zinc-blende SiGe (F-43m), +2.25% uniaxial strain along [110], other dimensions held; MS2; energy relative to the unstrained cell 5.956 meV/atom; uniaxial stress, positive in tension 3.854 GPa
MoNi (P2_1/m, monoclinic); r2SCAN; volume 12.9 Å³/atom
Ti2Pd3Ag (P4mm, tetragonal); LAK; volume 16.6 Å³/atom
GaAlNP (P3m1, trigonal), external pressure of 4.5 GPa; HSE06; volume 14.9 Å³/atom
NaLiH4O2BrI (Pm, monoclinic), external pressure of 4 GPa; PBEsol; lowest optical phonon at the zone centre (negative if imaginary) 72.84 cm⁻¹; mean electronic relative permittivity 3.236; long-wavelength refractive index (mean over directions) 1.799
magnetite (triiron tetraoxide) (Fd-3m, cubic), under uniaxial strain of +1.5% in the [001] direction; HSE06; net magnetic moment 2.00 μB/atom; vs experiment: unstrained Fe3O4 (Fd-3m): saturation moment per atom = 0.586 μB (approximate)
magnesium carbodiimide (R-3m, rhombohedral); LDA (remark: doubtful: it includes the strain energy of another functional's geometry); energy relative to the P63/mmc structure -0.81 meV/atom
magnesium molybdate (P2_1/c, monoclinic); PBEsol (remark: without LO-TO splitting); highest zone-center phonon frequency 1002 cm-1
Mg4SnZnO6 (P-3m1, trigonal); HSE06; formation energy -2.17 eV/atom
Os4Al3Si (P4/mmm, tetragonal); r2SCAN; elastic constant C33 423.3 GPa; elastic constant C44 147.9 GPa; Poisson's ratio (Hill average) 0.280; longitudinal speed of sound in a polycrystal 5.764 km/s; transverse speed of sound in a polycrystal 3.185 km/s; elastic Debye temperature 446.7 K
In3GaN2SbAs (Cm); r2SCAN; mean distance from As to its 4 nearest neighbours 2.601 Å; mean distance from Sb to its 4 nearest neighbours 2.708 Å
SrPb3O4 (I4mm, tetragonal); r2SCAN+rVV10; highest zone-centre vibration of the computed cell 473.9 cm⁻¹
Cs4BeAs2 (R-3m, rhombohedral); r2SCAN; hole mass (harmonic mean over directions) 1.304 m_e
ZnAl4As4Se (R3m, rhombohedral); PBEsol; hole mass (harmonic mean over directions) 0.283 m_e
HfTaCu (P4/mmm, tetragonal); HSE06; volume 17.6 Å³/atom
AuIn2 (Fm-3m, cubic), +1.6% [111] uniaxial strain, lateral dimensions fixed; HISS (remark: without LO-TO splitting); highest zone-center phonon frequency 119 cm-1